Formula, Space group, Case, Theory, Remark, Result
amorphous In-Ga-Zn oxide (In:Ga:Zn = 3:1:2), -, "O atom (bonded to 3 In and 1 Ga; to 2 In and 1 Zn without the defect; 3.95 Å from the defect) at interstitial H (charge -1; as a hydroxyl; nearest metals In at 2.6 Å, In at 2.7 Å, In at 3.0 Å, In at 3.0 Å and In at 3.1 Å)", HSE06 on r2SCAN geometries, "such values missed their lab check; a learned potential made the glass; the structure isn't a minimum in HSE06; it may ionize in a larger cell; metals trap two of the electrons, and in HSE06 such forms are almost never as stable as charge +1; includes a lasting rearrangement of the glass", ¹⁷O NMR quadrupolar coupling parameter C_Q -3.07 MHz
single Ir atom on freestanding pristine monolayer 1T-HfS2, -, at the transition state for passing through, r2SCAN+rVV10, -, out-of-plane distance from the centre plane of the sheet 0.10 Å; Bader partial charge of iridium -0.23 e; Hirshfeld moment on Ir 0.19 μB; N↑ − N↓ 1 μB; nearest-neighbor Ir–S distance 2.38 Å; nearest-neighbor Ir–Hf distance 2.51 Å
vdW stack of 4 MoSe2 monolayers in AbA/CaC/AbA/BcB registry, -, "sites lettered from the bottom, anions in capitals", DFT (LDA), not checked against measurements, VBM energy with the top-side vacuum level set to zero -5.269 eV; conduction band minimum relative to the top vacuum level -4.420 eV
c-elemental silicon, -, "tin-fluorine pair (Sn_Si–F_i), charge 0, spin 1/2, about Cs symmetry, nucleus: Si with 4 Si at 2.33 to 2.36 Å, 5.44 Å from the atom with the most spin", r2SCAN on HSE06 geometries, this charge is never the stable one; probably depends on the cell's size, site spin magnetisation (Voronoi-cell integration) 0.017 electrons
the reaction CN* → C* + N* on Al/Co-terminated CoAl(110), -, -, optB88-vdW//rev-vdW-DF2, not checked against measurements, "surface reaction energy ΔE, each adsorbate in its own cell 0.12 eV"
dissociation of adsorbed SiCl2 into adsorbed SiCl and Cl on Mo(111), -, -, rev-vdW-DF2, this method missed its lab check; further bonds break past the saddle, reaction barrier measured from the adsorbed reactant 0.07 eV; apparent activation energy relative to the gas-phase reactant -3.36 eV
H-terminated Ge(111) (one H per surface Ge atom), -, "etch step (*Ge)3GeF + HF(g) + H2O(g) → (*Ge)2GeF2 + *GeH + H2O(g) (HF breaking the Ge-Ge back bond, with H2O as the proton's relay), 1.25 nm² cell", HSE06-D3(BJ)//r2SCAN+rVV10 with a ωB97M-V cluster correction, not checked against measurements, combined adsorption energy E_ads of both molecules in the pre-reaction complex (negative if favourable) -0.87 eV; reaction energy from separated reactants to separated products 0.33 eV; reaction energy before product desorption (relative to isolated reactants) 0.04 eV; energy required to desorb the volatile reaction product 0.28 eV
"CHF3 adsorbed on hydroxylated rutile SnO2(110), with 4.7 terminal OH and 4.7 bridging OH per nm²", -, "coverage 0.78 per nm², intact", rev-vdW-DF2//r2SCAN+rVV10, not checked against measurements; depends on the slab's thickness, "E_slab+ads − E_slab − E_ads,free -0.26 eV"
zinc blende GeSi, -, "germanium monovacancy (V_Ge), ordered model, charge +2, no free-carrier scattering", r2SCAN + T-matrix and Boltzmann transport, "this method missed its lab check on dopants that give free carriers; rough, as it's largely extrapolated to long waves; the real, disordered material conducts heat much less well; a lower structure may have been missed; this charge state may not be the stable one; rough, as an atom is too loosely held to be harmonic; sensitive to a small gap between the defect's levels", lattice thermal conductivity (LTC) with 1 × 10^21 defects/cm^3 at T = 300 K 7.12 W/m-K
clean (110) surface of RuAl, -, "surface Ru atom (bonded to 6 Al and 4 Ru, and to S of the adsorbate; 0.2 Å above the adsorbate-free surface's top heavy atom; one of 2 alike) beside reacted SF4 (split into FS (on Ru), F (on Al) and 2 × F (on Al and Ru)), coverage 1.00 per nm²", RPBE ΔSCF on r2SCAN+rVV10 geometries, "its lab check passed, but had no case like this; other products may be lower", Ru 3d5/2 BE shift from the substrate signal 0.38 eV
"one Ti atom on free-standing single-layer 1H-MoS2 with 2 S vacancies at nearest separation across the two faces, at +4% (tensile) biaxial strain", -, -, HSE06+rVV10 on r2SCAN+rVV10 geometries, not checked against measurements; leaving the opening costs more, out-of-plane migration barrier through the layer from the landing site 1.73 eV
a free-standing (111) film of 5 cation layers cut from polar orthorhombic (Pca21) Hf0.5Zr0.5O2, -, "polar axis c, Hf and Zr in alternate planes, with 5 H2O taken up on each face per 45 Å² cell", PBEsol on r2SCAN+rVV10 geometries, not checked against measurements; some molecules are loosely bound and turn easily; sensitive to the arrangement of H, vacuum level (VL) offset of the +P face with respect to the −P face -2.41 eV
amorphous SiO2 with 4.1 OH per nm², -, "bis(cyclopentadienyl)ruthenium adsorbed on a full inhibitor layer of acetic acid (bound by AcOH + OH* → C2H3O2* + H2O; 3.4 per nm²), less one molecule per cell,, 1.45 nm² cell", transition-state theory on HSE06-D3(BJ)//r2SCAN+rVV10, not checked against measurements; one patch of a glass that a learned potential made; the slab has a lower form; with estimated vibrations, Arrhenius desorption activation energy of the intact molecule at 250 °C 0.57 eV; log10 k_des (k_des in s⁻¹) for desorption of the intact molecule at 150 °C 9.4; log10 k_des (k_des in s⁻¹) for desorption of the intact molecule at 250 °C 10.8; log10 k_des (k_des in s⁻¹) for desorption of the intact molecule at 350 °C 11.6
gas-phase reaction ScCl2(OMe) → ScCl2 + OMe, -, -, ωB97M-V//PBE0-D3(BJ), "not checked against measurements; unsure, as CCSD(T) disagrees", bond dissociation energy at 298 K (as an enthalpy) 475.5 kJ/mol; Gibbs energy change on reaction at 298 K and 1 bar 433 kJ/mol; Gibbs energy change on reaction at 500 K and 1 bar 403 kJ/mol; Gibbs energy change on reaction at 700 K and 1 bar 372 kJ/mol
gaseous WHF2, -, name: difluorohydridotungsten, r2SCAN-D4//ωB97X-D3(BJ), not checked against measurements; a ground state's spin is unsure, vertical ionisation energy (VIE) 8.61 eV; adiabatic ionization potential 8.12 eV; vertical electron affinity (VEA) 0.84 eV; EA (adiabatic) 1.04 eV; anion vertical detachment energy 1.52 eV
nitrogen-on-oxygen substitutional defect in amorphous indium-gallium-zinc oxide (In:Ga:Zn molar ratio of 1:1:4), -, "at an O site originally bonded to Ga at 1.84 Å, Ga at 1.88 Å, Zn at 2.02 Å, Zn at 2.25 Å", DFT-HSE06, "a learned potential made the glass; not checked against measurements, and a related check on crystals missed; a single hole may be bound too weakly; one site in one model; includes a lasting rearrangement of the glass", (-1/0) level's depth below the conduction band minimum 1.00 eV; (-1/0) level relative to the valence band maximum 1.35 eV
formation of 2 OH* from H2O* and O* on the Ru(10-15) facet, -, -, harmonic transition-state theory on optB88-vdW//rev-vdW-DF2, "the same calculation in rev-vdW-DF2 missed its lab check on barriers; the barrier may be too low, as DFT didn't follow the whole path", "log10 of the site-normalized forward rate constant in s⁻¹ at unit coverages, 200 °C 7.9; log10 of the site-normalized forward rate constant in s⁻¹ at unit coverages, 300 °C 8.5; log10 of the site-normalized forward rate constant in s⁻¹ at unit coverages, 400 °C 8.9; lg(k_rev/s⁻¹) at 300 °C, site-normalised, unit coverages 5.0"
In-Ga-O in the amorphous phase (In:Ga at. ratio 1:5), -, "Ga atom (neighbours O at 1.86, 1.92 and 1.94 Å; nearest metal Ga at 3.09 Å; 1.55 Å from the defect) with the most spin in its sphere at an O vacancy (charge +1; the missing O was bonded to 1 In and 2 Ga; nearest metals Ga at 1.5 Å, Ga at 2.5 Å, In at 2.6 Å, In at 3.4 Å and Ga at 3.6 Å)", HSE06 on r2SCAN geometries, a learned potential made the glass; this form is never the stable one in HSE06, site-projected s spin magnetisation (PAW sphere) 0.171 electrons; p-electron spin moment of the atom within its PAW sphere 0.110 electrons; n_d↑ − n_d↓ in the atom's PAW sphere 0.007 electrons
gaseous WF4Cl⁻, -, anion of: chlorotetrafluorotungsten, ωB97M-V//ωB97X-D3(BJ), -, spin multiplicity of the ground state 3
clean (100) surface of TiN, -, "Si atom (bonded to 3 Cl, and to Ti of the surface) of intact adsorbed Si2Cl6, coverage 0.86 per nm²", RPBE ΔSCF on r2SCAN+rVV10 geometries, "not checked against measurements; partly dissociated, with a bond stretched by over 18%", work-function-corrected Si 2p3/2 BE shift (adsorbate-free surface Φ added) relative to Si bonded to 3 Cl and Si in gas-phase Si2Cl6 -4.72 eV
H2S adsorbed on the clean Cu(110) surface, -, "coverage 0.93 per nm², intact", vdW-DF2, -, "shortest interfacial S-Cu bond, adsorbate S to substrate Cu 2.48 Å"
SiCl2 on Rh(211), -, -, detailed balance with unit sticking on rev-vdW-DF2, "this method missed its lab check on binding energies; some starts fell apart, so it may be short-lived", log₁₀ of the desorption rate coefficient in s⁻¹ at 200 °C -23.4; log₁₀ of the desorption rate coefficient in s⁻¹ at 300 °C -16.4; log₁₀ of the desorption rate coefficient in s⁻¹ at 400 °C -11.5
gas-phase dissociation RhCp(CO)(OH2) → RhCp(OH2) + CO, -, -, PBE0-D3(BJ)//ωB97X-D3(BJ), not checked against measurements, D_0 2.21 eV
Ruddlesden–Popper (RP) compound Sr2HfO4, -, "(001) film at 0% biaxial strain, space group P42/ncm", DFT (LDA), not checked against measurements, strain energy E_strain relative to the zero-stress cell 0.0 meV per formula unit; mean biaxial stress (negative if compressive) 0.0 GPa
solid Ba(C13H22N)2 (C13H22N has SMILES Cc1c(C)c(CCN(C)C)[c-](C)c1C), -, "molecular crystal, space group R-3c, 6 formula units per primitive cell", rev-vdW-DF2, this method missed its lab check on differences between like compounds; this functional's sublimation energies depend on the pseudopotentials, "electronic sublimation energy (no vibrational corrections) 161.6 kJ/mol; molar enthalpy of sublimation at T = 298 K, taken as the electronic sublimation energy minus 2RT 156.7 kJ/mol; intermolecular cohesive energy (molecules fixed in their crystal conformation) 166.1 kJ/mol; negative of the intramolecular strain energy in the crystal -4.5 kJ/mol"
gaseous SnFBr, -, name: bromofluorotin, binary-encounter-Bethe (BEB) theory on Hartree-Fock orbitals with an ωB97M-V threshold, not checked against measurements, Maxwellian EII rate coefficient at kT_e = 2 eV 2.6e-16 m³/s; Maxwellian EII rate coefficient at kT_e = 3 eV 2.1e-15 m³/s; Maxwellian EII rate coefficient at kT_e = 5 eV 1.4e-14 m³/s; Maxwellian EII rate coefficient at kT_e = 10 eV 6.6e-14 m³/s
"gaseous (1,3-cyclohexadiene)(methylcyclopentadienyl)iridium (Ir(MeCp)(chd))", -, "Ir atom (bonded to 9 C), isolated molecule", PBEsol ΔSCF on r2SCAN+rVV10 geometries, "its lab check passed, but lacked some of these elements; its calibration, in a metal, may not carry over; less sure for a transition metal in a compound", "Ir 4f7/2 core ionization energy (vacuum-level reference, calibrated using one measured peak) 66.57 eV"
HfSi, Pnma, 0.2 at.% excess Si, r2SCAN + transition-state theory with r2SCAN vibrations, this method missed its lab check on diffusion in compounds; a lower path may exist, "E_a(Hf, ∥ c, 300 °C) for net transport, non-tracer 3.34 eV; log10 D_Hf (cm²/s) at 100 °C, ∥ c, net transport, not tracer -50.1; log10 D_Hf (cm²/s) at 300 °C, ∥ c, net transport, not tracer -34.4; log10 D_Hf (cm²/s) at 400 °C, ∥ c, net transport, not tracer -30.1; Arrhenius pre-exponential term for net Hf transport diffusivity along [001], not tracer diffusivity 9e-06 cm²/s; activation volume for net-transport (non-tracer) diffusion of Hf along the c axis 1.42 atomic volumes"
gas-phase dissociative electron attachment e⁻ + GeH3Et → GeH2Et + H⁻, -, -, B2GP-PLYP-D3(BJ)//ωB97X-D3(BJ), not checked against measurements, thermochemical threshold at 0 K 3.02 eV
ferroelectric orthorhombic hafnium dioxide, -, "hydrogen at an interstitial site (H_i), charge 0, spin 1/2, about C1 symmetry, nucleus: Hf with 7 O at 2.03 to 2.27 Å, 4.66 Å from the atom with the most spin", r2SCAN on HSE06 geometries, this charge is never the stable one; the electron may be partly the host's own, site spin magnetisation (Voronoi-cell integration) 0.007 electrons
gas-phase reaction Al(CH3CH(CH2)CH3)2(N(CH3)2) → Al(CH3CH(CH2)CH3)(N(CH3)2)(CH3) + CH3CHCH2, -, -, ωB97M-V//PBE0-D3(BJ), this method missed its lab check on main-group barriers, Eyring activation enthalpy at 298 K (single step) 177.2 kJ/mol
gas-phase dissociative ionization e⁻ + Hf(NMe2)2(NEtMe) → Hf(NMe2)(NEtMe) + NMe2⁺ + 2 e⁻, -, -, B2GP-PLYP-D3(BJ)//ωB97X-D3(BJ), "not checked against measurements; a ground state's spin is unsure; the ion is taken intact, though it has a lower isomer", thermochemical threshold at 0 K 12.67 eV